compound, space group, case, method, remark, result
hexagonal TaW2N3, No. 189, -, DFT (PBE), doubtful, density of electronic states g(E) within roughly 0.2 eV on either side of the Fermi level 0.460 states/eV per atom
monoclinic NiCuAl2, No. 8, -, DFT (PBE), -, density of electronic states g(E) within roughly 0.2 eV on either side of the Fermi level 0.240 states/eV per atom; avg. Fermi velocity vF 8.149 10⁵ m/s
monoclinic CuAl5, No. 10, "(001) facet, 6.7 Å thick layer", PW91, -, density of electronic states g(E) within roughly 0.2 eV on either side of the Fermi level 0.525 states/eV per atom
dhcp Pd, No. 194, "(0001) facet, 15.8 Å thick layer", DFT (PBE), -, density of electronic states g(E) within roughly 0.2 eV on either side of the Fermi level 2.358 states/eV per atom
L11 NiCu, -, "(11-20) facet, 4.9 Å thick layer", DFT (r2SCAN), -, density of electronic states g(E) within roughly 0.2 eV on either side of the Fermi level 0.809 states/eV per atom; spin polarization ratio near the Fermi energy -53.38 %; highest spin moment of any atom 0.741 μ_B
hexagonal Co3Ge2, No. 187, "(11-20) facet, 7.9 Å thick layer", r2SCAN+rVV10, -, density of electronic states g(E) within roughly 0.2 eV on either side of the Fermi level 0.723 states/eV per atom; spin polarization ratio near the Fermi energy -34.10 %; highest spin moment of any atom 1.714 μ_B
orthorhombic TiGeSi, No. 43, "(100) facet, 4.9 Å thick layer", DFT (PBE), -, density of electronic states g(E) within roughly 0.2 eV on either side of the Fermi level 0.511 states/eV per atom
4H(b)-TaSe2, -, "freestanding sheet, 1-layer", r2SCAN+D3(BJ), -, density of electronic states g(E) within roughly 0.2 eV on either side of the Fermi level 0.580 states/eV per atom
hexagonal Ag3Cd, No. 194, -, DFT (PBE), -, density of electronic states g(E) within roughly 0.2 eV on either side of the Fermi level 0.225 states/eV per atom
cubic W, No. 229, -, DFT (r2SCAN), -, density of electronic states g(E) within roughly 0.2 eV on either side of the Fermi level 0.386 states/eV per atom; avg. Fermi velocity vF 8.347 10⁵ m/s
monoclinic RuCoSi2, No. 4, "(001) facet, 9.1 Å thick layer", DFT (r2SCAN), -, density of electronic states g(E) within roughly 0.2 eV on either side of the Fermi level 0.413 states/eV per atom
NiAs-type SnCu, -, "(10-10) facet, 7.1 Å thick layer", DFT (PBEsol), -, density of electronic states g(E) within roughly 0.2 eV on either side of the Fermi level 0.494 states/eV per atom
tetragonal HfH2, -, "(100) facet, 3.5 Å thick layer", DFT (PBEsol), -, density of electronic states g(E) within roughly 0.2 eV on either side of the Fermi level 0.508 states/eV per atom
Fe3Ni, Cmmm, -, DFT (PBEsol), doubtful, density of electronic states g(E) within roughly 0.2 eV on either side of the Fermi level 1.032 states/eV per atom; spin polarization ratio near the Fermi energy -18.27 %
PtHg2GaPb2, R-3m, "(11-20) surface, 4.7 Å film", DFT (PBE), -, density of electronic states g(E) within roughly 0.2 eV on either side of the Fermi level 0.549 states/eV per atom
face-centered cubic Ni, -, "(111) facet, 10.0 Å thick layer", DFT (PBEsol), -, density of electronic states g(E) within roughly 0.2 eV on either side of the Fermi level 1.722 states/eV per atom; spin polarization ratio near the Fermi energy -80.08 %; highest spin moment of any atom 0.708 μ_B
orthorhombic NiCu3, No. 47, "(110) facet, 8.3 Å thick layer", DFT (PBEsol), doubtful, density of electronic states g(E) within roughly 0.2 eV on either side of the Fermi level 0.625 states/eV per atom
PdTe2, -, "thin (10-10)-oriented layer, thickness ≈ 11 Å, P substituted for the outermost Te", DFT (PBE), -, density of electronic states g(E) within roughly 0.2 eV on either side of the Fermi level 0.485 states/eV per atom
rutile-type OsO2, -, "(100) facet, 4.5 Å thick layer", r2SCAN+rVV10, -, density of electronic states g(E) within roughly 0.2 eV on either side of the Fermi level 0.814 states/eV per atom
tetragonal ZrTi2N3, No. 139, "(110) facet, 8.7 Å thick layer", DFT (PBE), -, density of electronic states g(E) within roughly 0.2 eV on either side of the Fermi level 0.481 states/eV per atom
orthorhombic Ba2CuO3, No. 71, "(001) facet, 19.4 Å thick layer", DFT (PBE), doubtful, density of electronic states g(E) within roughly 0.2 eV on either side of the Fermi level 0.122 states/eV per atom
NiAl, -, "(110) film, about 8 Å thick, with Si for the outermost Al", DFT (PBEsol), -, density of electronic states g(E) within roughly 0.2 eV on either side of the Fermi level 0.451 states/eV per atom
tetragonal ZrTi2N2O, No. 107, -, PBE+U, -, density of electronic states g(E) within roughly 0.2 eV on either side of the Fermi level 0.500 states/eV per atom
monoclinic CuFeI4, No. 10, "freestanding sheet, 1-layer", DFT (LDA), -, density of electronic states g(E) within roughly 0.2 eV on either side of the Fermi level 1.071 states/eV per atom; spin polarization ratio near the Fermi energy -37.36 %; highest spin moment of any atom 3.408 μ_B